Task: estimate the PBE+U result for NiCO3 in R-3c.
Answer: cell parameter a 4.654 Å and c 14.90 Å
When it is measured, a = 4.609, c = 14.737 Å (gaspeite).

Q: What does r2SCAN give for PbSrTi2O6 in I-42m?
A: The volume is 12.1 Å³ per atom.

Q: What does LAK give for Hf3Cu4Ge2 in P-62m (remark: doubtful: it includes the strain energy of another functional's geometry)?
A: The E_f is -0.40 eV/atom.

Q: What does PBEsol give for cubic indium phosphide in F-43m?
A: The cell parameter a is 5.869 Å, the calculated density is 4.789 g cm⁻³, the mean nearest-neighbour distance is 2.542 Å, the shortest In–X distance (X in the first shell) is 2.542 Å and the maximum first-shell In–neighbour separation r_max is 2.542 Å.
Experiment gives it a = 5.868 Å (zinc blende, single crystal, 300 K) and a density of 4.81 g/cm³ (cubic, 300 K).

Task: estimate the LDA result for B2 RhAl in Pm-3m.
Answer: polycrystalline Poisson's ratio ν (Hill average) 0.301, speed of sound (longitudinal, polycrystalline) 6.582 km s⁻¹, isotropic aggregate VS 3.514 km s⁻¹ and Debye temperature from elastic wave velocities 499.0 K

Q: What does GW (G0W0 from PBE) give for YF3 (yttrium fluoride) in Pm-3m (relaxed from Pm-3m)?
A: The calculated bandgap is 10.82 eV.

Q: What does PBEsol give for YCrAsS in P4/nmm (using the LaCrAsS cell parameters)?
A: The mean nearest-neighbour distance is 2.588 Å and the mean distance d_avg of the 4 nearest atoms from the Y site is 2.683 Å.

Q: What does MACE-MPA-0 (machine-learned potential) give for CoFe3 in P4/mmm?
A: The volume is 11.8 Å³ per atom.

Task: estimate the LAK result for VMoN2 in P-6m2.
Answer: DOS within ~0.2 eV of EF 0.565 states/eV per atom

Q: What does r2SCAN give for SnGeC14 in P-4m2 (+1% (001) biaxial strain)?
A: The volume is 7.8 Å³ per atom.

Q: What does r2SCAN give for A15 V3Ge?
A: The DOS within ~0.2 eV of EF is 1.409 states/eV per atom.

Q: What does WC give for BaCu3Ga4 in P4/mmm (+1.5% biaxial strain in the (001) plane, other dimensions held)?
A: The DOS within ~0.2 eV of EF is 0.447 states/eV per atom.

Task: estimate the HSE03 result for a sheet of GeSe.
Answer: calculated bandgap 1.17 eV

Task: estimate the PBEsol result for Co4SiGe3 in R3 (-1% (0001) biaxial strain).
Answer: volume 11.4 Å³ per atom

Q: What does revTPSS give for RbPbI2Br in Pmmm (at 3 GPa)?
A: The volume is 38.9 Å³ per atom.

Q: What does PET-OMat-S (machine-learned potential) give for Cd5SSe2Te2 in R3m (-1.5% (0001) biaxial strain)?
A: The strain energy per atom is 3.188 meV per atom and the avg. in-plane stress (+ = tension) is -1.101 GPa.

Q: What does SevenNet-l3i5 (machine-learned potential) give for Al2Co in P-3m1?
A: The volume is 13.1 Å³ per atom.

Task: estimate the r2SCAN result for NbWMo2 in Cmm2.
Answer: DOS within ~0.2 eV of EF 0.449 states/eV per atom and Fermi velocity averaged over the Fermi surface 7.167 10⁵ m/s

Task: estimate the PBE result for LaYAlGaO6 in R3 ((0001)-plane biaxial strain: +3%, cell clamped out of plane).
Answer: electron effective mass m* 0.51 mₑ

Task: estimate the HSE06 result for ScGe2SbTe5 in P3m1 (+3% (0001) biaxial strain).
Answer: calculated bandgap 0.54 eV

Q: What does r2SCAN give for FeSi-type ruthenium monosilicide in P2_13 (-0.75% (001) biaxial strain)?
A: The strain energy per atom is 1.464 meV per atom and the avg. in-plane stress (+ = tension) is -2.424 GPa.

Q: What does RPBE give for MgZnSSe in R3m?
A: The Voigt–Reuss–Hill shear modulus is 20.19 GPa, the Young's modulus E in the Hill approximation is 53.91 GPa, the elastic stiffness constant C11 is 90.12 GPa, the elastic stiffness constant C12 is 41.20 GPa and the elastic stiffness constant C13 is 34.03 GPa.

Task: estimate the r2SCAN result for WMo2 in Fmmm.
Answer: DOS within ~0.2 eV of EF 0.518 states/eV per atom and Fermi velocity averaged over the Fermi surface 7.486 10⁵ m/s

Task: estimate the MACE-MPA-0 (machine-learned potential) result for AgGaOTe in R3m (at 2 GPa) (remark: doubtful: it relaxed to a cell whose proportions differ from the given one's by over 8%).
Answer: volume 19.9 Å³ per atom

Task: estimate the PBEsol result for CdZnTe2 in Cm (+1.5% (001) biaxial strain).
Answer: electron effective mass m* 0.07 mₑ

Q: What does r2SCAN give for SnZnSeTe in Pm?
A: The shortest Zn–X distance (X in the first shell) is 2.389 Å and the maximum first-shell Zn–neighbour separation r_max is 2.582 Å.

Task: estimate the PBE+D3(BJ) result for VWSe2Te2 in P3m1.
Answer: E_f -0.39 eV/atom

Q: What does PBE+D3 give for ZnCdSi2O6 in Cm (remark: doubtful)?
A: The hole effective mass mh* harmonically averaged over directions is 0.887 mₑ.

Task: estimate the PBE result for CoFeNi2 in P4mm.
Answer: calculated density 8.677 g cm⁻³, mean nearest-neighbour distance 2.477 Å, cell parameter a 2.489 Å, c 7.172 Å and mean distance d_avg of the 12 nearest atoms from the Co site 2.505 Å

Q: What does PBE give for Cs2PdC2 in P-3m1?
A: The bulk modulus B is 28 GPa.

Q: What does LDA give for an atomically thin sheet of InTe (indium monotelluride) (+2% equibiaxial in-plane strain)?
A: The calculated bandgap is 1.27 eV.

Q: What does revTPSS give for B2 zirconium cobalt?
A: The calculated bandgap is 0.00 eV.